amorphous Ga-Zn oxide (Ga:Zn = 5:1), H atom (of a hydroxyl; nearest O at 0.973 and 2.38 Å; its O has Ga at 1.89 Å (which has 4 O), Ga at 1.89 Å (3 O)) at an O vacancy holding two H (charge +2; as one H on metal and a hydroxyl; the missing O was bonded to 3 Ga; nearest metals Ga at 1.8 Å, Ga at 2.0 Å, Ga at 2.2 Å, Ga at 3.1 Å and Zn at 3.6 Å) by LAK on r²SCAN geometries (remark: such values missed their lab check, which had only other elements; a learned potential made the glass) → quadrupolar coupling C_Q(²H) 0.275 MHz, electric field gradient asymmetry parameter 0.11
amorphous 5:1:6 indium-gallium-zinc oxide, H atom (neighbours Zn at 1.54 Å (which has 3 O), In at 2.03 Å (4 O); nearest O at 2.34 and 2.77 Å) at an O vacancy with one H 2.6 Å away (charge -1; as H on metal; the missing O was bonded to 2 In and 2 Zn; the metals nearest to the vacant site are In at 1.6 Å, In at 1.9 Å, Zn at 2.6 Å, Zn at 2.7 Å and Zn at 2.9 Å) by HSE06 on r²SCAN geometries (remark: such values missed their lab check, which had only other elements; a learned potential made the glass; it may ionize in a larger cell; metals trap two of the electrons, and in HSE06 such forms are almost never as stable as charge +1) → quadrupolar coupling C_Q(²H) 0.084 MHz, electric field gradient asymmetry parameter 0.21
amorphous 1:2:1 indium-gallium-zinc oxide, H atom (of a hydroxyl; nearest O at 0.985 and 1.76 Å; its O has Ga at 1.87 Å (which has 4 O), Zn at 2.10 Å (5 O)) at interstitial H (charge +1; as a hydroxyl; nearest metals Ga at 2.4 Å, Ga at 2.8 Å, Ga at 2.8 Å, Zn at 2.8 Å and Ga at 2.9 Å) by LAK on r²SCAN geometries (remark: such values missed their lab check, which had only other elements; a learned potential made the glass; includes a lasting rearrangement of the glass) → quadrupolar coupling C_Q(²H) 0.229 MHz, electric field gradient asymmetry parameter 0.06
a-In-Zn-O (cation ratio In:Zn = 1:3), H atom (of a hydroxyl; nearest O at 1.000 and 1.59 Å; its O has Zn at 1.97 Å (which has 5 O), Zn at 2.00 Å (4 O), Zn at 2.02 Å (4 O)) at interstitial H (charge -1; as a hydroxyl; nearest metals Zn at 2.2 Å, Zn at 2.4 Å, Zn at 2.5 Å, Zn at 2.5 Å and Zn at 2.6 Å) by r²SCAN (remark: such values missed their lab check, which had only other elements; a learned potential made the glass; it may ionize in a larger cell; metals trap two of the electrons, and in HSE06 such forms are almost never as stable as charge +1) → quadrupolar coupling C_Q(²H) 0.185 MHz, electric field gradient asymmetry parameter 0.06
amorphous In-Ga-Zn oxide (In:Ga:Zn = 2:1:2), H atom (neighbours Zn at 1.62 Å (which has 3 O), Zn at 1.66 Å (3 O); nearest O at 2.46 and 2.78 Å) at an O vacancy holding two H (charge 0; as two H on metals; the missing O was bonded to 2 In and 1 Zn; nearest metals Zn at 2.0 Å, In at 2.1 Å, Zn at 2.9 Å, In at 3.1 Å and Zn at 3.4 Å) by HSE06 on r²SCAN geometries (remark: such values missed their lab check, which had only other elements; a learned potential made the glass; includes a lasting rearrangement of the glass) → quadrupolar coupling C_Q(²H) 0.059 MHz, electric field gradient asymmetry parameter 0.78
a-Ga-Zn-O (cation ratio Ga:Zn = 1:5), H atom (neighbours Ga at 1.60 Å (which has 3 O), Zn at 1.93 Å (3 O); nearest O at 2.77 and 2.82 Å) at an O vacancy holding one H (charge +1; as H on metal; the missing O was bonded to 1 Ga and 3 Zn; nearest metals Ga at 1.8 Å, Zn at 2.0 Å, Zn at 2.5 Å, Zn at 2.7 Å and Ga at 3.2 Å) by r²SCAN (remark: such values missed their lab check, which had only other elements; a learned potential made the glass) → quadrupolar coupling C_Q(²H) 0.068 MHz, electric field gradient asymmetry parameter 0.21
a-In-Ga-O (cation ratio In:Ga = 2:1), H atom (neighbours In at 1.76 Å (which has 5 O), In at 2.43 Å (6 O); nearest O at 2.41 and 2.65 Å) at an O vacancy holding one H (charge -1; as H on metal; the missing O was bonded to 2 In and 1 Ga; nearest metals In at 1.6 Å, Ga at 1.8 Å, In at 2.2 Å, In at 3.5 Å and In at 3.5 Å) by r²SCAN (remark: such values missed their lab check, which had only other elements; a learned potential made the glass; it may ionize in a larger cell; metals trap two of the electrons, and in HSE06 such forms are almost never as stable as charge +1) → quadrupolar coupling C_Q(²H) 0.048 MHz, electric field gradient asymmetry parameter 0.12
amorphous 2:3:1 indium-gallium-zinc oxide, H atom (of a hydroxyl; nearest O at 0.984 and 1.78 Å; its O has Zn at 1.99 Å (which has 5 O), In at 2.12 Å (5 O)) at interstitial H (charge -1; as a hydroxyl; nearest metals Zn at 2.4 Å, Ga at 2.6 Å, In at 2.7 Å, In at 2.8 Å and Ga at 3.0 Å) by LAK on r²SCAN geometries (remark: such values missed their lab check, which had only other elements; a learned potential made the glass; it may ionize in a larger cell; metals trap two of the electrons, and in HSE06 such forms are almost never as stable as charge +1) → quadrupolar coupling C_Q(²H) 0.232 MHz, electric field gradient asymmetry parameter 0.07
a-In-Zn-O (cation ratio In:Zn = 1:2), H atom (neighbours Zn at 1.62 Å (which has 3 O), Zn at 1.94 Å (4 O); nearest O at 2.39 and 2.67 Å) at an O vacancy holding one H (charge -1; as H on metal; the missing O was bonded to 2 In and 2 Zn; nearest metals In at 1.9 Å, Zn at 2.1 Å, Zn at 2.1 Å, In at 2.2 Å and Zn at 3.5 Å) by r²SCAN (remark: such values missed their lab check, which had only other elements; a learned potential made the glass; it may ionize in a larger cell; metals trap two of the electrons, and in HSE06 such forms are almost never as stable as charge +1) → quadrupolar coupling C_Q(²H) 0.064 MHz, electric field gradient asymmetry parameter 0.02
amorphous 2:1:3 indium-gallium-zinc oxide, H atom (neighbours Ga at 1.57 Å (which has 3 O), Zn at 1.99 Å (4 O); nearest O at 2.41 and 2.82 Å) at an O vacancy holding one H (charge +1; as H on metal; the missing O was bonded to 1 Ga and 2 Zn; nearest metals Ga at 1.8 Å, Zn at 1.9 Å, Zn at 2.1 Å, Zn at 2.9 Å and Ga at 3.3 Å) by LAK on r²SCAN geometries (remark: such values missed their lab check, which had only other elements; a learned potential made the glass) → quadrupolar coupling C_Q(²H) 0.090 MHz, electric field gradient asymmetry parameter 0.09
amorphous 1:1:2 indium-gallium-zinc oxide, H atom (neighbours Ga at 1.61 Å (which has 3 O), Zn at 1.87 Å (3 O); nearest O at 2.77 and 2.78 Å) at an O vacancy holding two H (charge 0; as two H on metals; the missing O was bonded to 1 Ga and 2 Zn; nearest metals Ga at 1.9 Å, Zn at 1.9 Å, Zn at 2.1 Å, Zn at 3.1 Å and Ga at 3.3 Å) by r²SCAN (remark: such values missed their lab check, which had only other elements; a learned potential made the glass) → quadrupolar coupling C_Q(²H) 0.075 MHz, electric field gradient asymmetry parameter 0.14
amorphous In-Ga-Zn oxide (In:Ga:Zn = 1:4:1), H atom (of a hydroxyl; nearest O at 1.003 and 1.60 Å; its O has Ga at 1.93 Å (which has 4 O), Ga at 1.98 Å (5 O)) at interstitial H (charge +1; as a hydroxyl; nearest metals Ga at 2.3 Å, Ga at 2.4 Å, Ga at 2.7 Å, Ga at 3.0 Å and Ga at 3.0 Å) by LAK on r²SCAN geometries (remark: such values missed their lab check, which had only other elements; a learned potential made the glass) → quadrupolar coupling C_Q(²H) 0.183 MHz, electric field gradient asymmetry parameter 0.10
a-In-Ga-O (cation ratio In:Ga = 1:2), H atom (neighbours Ga at 1.56 Å (which has 4 O); nearest O at 2.56 and 2.59 Å) at an O vacancy holding one H (charge -1; as H on metal; the missing O was bonded to 1 In and 2 Ga; nearest metals Ga at 1.6 Å, In at 1.7 Å, Ga at 2.1 Å, Ga at 3.2 Å and Ga at 3.8 Å) by LAK on r²SCAN geometries (remark: such values missed their lab check, which had only other elements; a learned potential made the glass; metals trap two of the electrons, and in HSE06 such forms are almost never as stable as charge +1) → quadrupolar coupling C_Q(²H) 0.080 MHz, electric field gradient asymmetry parameter 0.03
a-Ga-Zn-O (cation ratio Ga:Zn = 1:1), H atom (neighbours Ga at 1.69 Å (which has 2 O), Zn at 1.90 Å (3 O), Zn at 1.90 Å (4 O); nearest O at 2.47 and 2.55 Å) at an O vacancy holding one H (charge -1; as H on metal; the missing O was bonded to 2 Ga and 2 Zn; nearest metals Ga at 1.1 Å, Ga at 1.7 Å, Zn at 2.3 Å, Zn at 2.4 Å and Zn at 3.5 Å) by r²SCAN (remark: such values missed their lab check, which had only other elements; a learned potential made the glass; metals trap two of the electrons) → quadrupolar coupling C_Q(²H) 0.046 MHz, electric field gradient asymmetry parameter 0.58